Computed values

compound, symmetry, case, method, result
CrFe2CoP2, "Pmc2_1, no. 26", -, r²SCAN, shear modulus 98.2 GPa; Young's modulus 242 GPa; Poisson ratio 0.23; density 6.94 g/cm³; hydrostatic bulk modulus 151 GPa; universal anisotropy index 0.14
Ba3WO6, "P1, no. 1", -, r²SCAN, mean electron mass 2.60 m_e
Nb2VIr9, "P4/mmm, no. 123", 193Ir Mössbauer spectroscopy, r²SCAN, mean isomer shift against Ir metal 0.60 mm/s
Sc4Os7Ge6, "Im-3m, no. 229", -, r²SCAN, states at the Fermi level 0.87 per eV per atom
Na3Y2(BO3)3, "Amm2, no. 38", -, r²SCAN, computed band gap 4.63 eV
GaSiAsSe, "P3m1, no. 156", -, r²SCAN+rVV10, field gradient Vzz (As) -11.2 ×10²¹ V/m²; field gradient's asymmetry (As) 0.00; quadrupole coupling size (As) 84.5 MHz; highest NQR line (As) 42.2 MHz; field gradient Vzz (Se) -9.43 ×10²¹ V/m²; field gradient's asymmetry (Se) 0.00
Ca3Pd3Pt, "Cmcm, no. 63", -, r²SCAN, colour CIELAB (L*) 76; colour CIELAB (a*) 2; colour CIELAB (b*) 3; colour CIELAB (C*) 3
MgSn2Sb2, "Cmc2_1, no. 36", -, r²SCAN+rVV10, unscreened plasma energy of free electrons 2.89 eV; least unscreened plasma energy over polarisations 1.79 eV; lowest plasmon 13.93 eV; plasmonic quality −ε1/ε2 at 633 nm 0.08; sunlight absorbed by an opaque piece 33 %; daylight through a 10 nm film 11 %
Ni2RhSn4, "R-3m, no. 166", -, r²SCAN, volume 18.8 Å³/atom
ZrIrIn5, "P4/mmm, no. 123", 193Ir Mössbauer spectroscopy, r²SCAN, isomer shift against Ir metal (Ir) -0.96 mm/s
La2IrAgAu, "P4/nmm, no. 129", -, r²SCAN, nearest neighbours (La–Ir) 2.65 Å; nearest neighbours (Ag–Au) 2.89 Å
CsY(SeO3)Cl2, P21/c, -, r²SCAN+rVV10, energy above hull 3 meV/atom; cohesive energy 4.66 eV/atom; density 3.53 g/cm³
CaAu6Zn, P4/mmm, -, r²SCAN, elastic constant (C11) 119 GPa; elastic constant (C12) 116 GPa; elastic constant (C13) 87.7 GPa; elastic constant (C33) 138 GPa; elastic constant (C44) 28.6 GPa; elastic constant (C66) 50.4 GPa
Rb2HgTiS4, Fddd, -, r²SCAN+SOC, valence spin splitting 0.00 meV; valence spin splitting coefficient α 0.00 eV Å; conduction spin splitting 0.00 meV; conduction spin splitting coefficient α 0.00 eV Å
AgMnF5, "C2/c, no. 15", -, r²SCAN+U, site moments (Ag) -0.30 μB; site moments (Mn) 2.92 μB
MgIn3Ga2, "C2/m, no. 12", -, r²SCAN, interband ε2 (3 eV) 8.0; interband ε2 (5 eV) 1.6
Y2AsS, R-3m, -, r²SCAN, shear modulus 58.7 GPa; Young's modulus 144 GPa; Poisson ratio 0.23; density 5.16 g/cm³; hydrostatic bulk modulus 88.0 GPa; universal anisotropy index 0.68
Mg4RhAg3, "P4/mmm, no. 123", -, r²SCAN, absorption of a small sphere in water (400 to 700 nm) 19 μm²/μm³; absorption of a small sphere in water (700 to 1350 nm) 2.8 μm²/μm³
Mg6Ag5Au, Cmmm, -, r²SCAN, mean Bader basin volume (Mg) 6.2 Å³; mean Bader basin volume (Ag) 28.9 Å³; mean Bader basin volume (Au) 33.5 Å³
Sr3Pt2Si4, "C2/m, no. 12", -, r²SCAN, mean Bader charge (Sr) 1.42 e; mean Bader charge (Pt) -1.95 e; mean Bader charge (Si) -0.09 e
K3Co2O4, "C2/c, no. 15", -, r²SCAN+U, volume 16.3 Å³/atom
Ca2SnMoO6, "P2_1/c, no. 14", -, r²SCAN, net moment 0.20 μB/atom
LiCd2AlTe4, "I-4, no. 82", -, r²SCAN+rVV10, bulk over shear modulus 2.61; longitudinal sound speed 3.34 km/s; transverse sound speed 1.68 km/s; mean sound speed 1.89 km/s; Debye temperature 178 K; minimum lattice thermal conductivity 0.37 W/(m K)
La6SnP2Se3, "C2/m, no. 12", -, r²SCAN+rVV10, volume 29.3 Å³/atom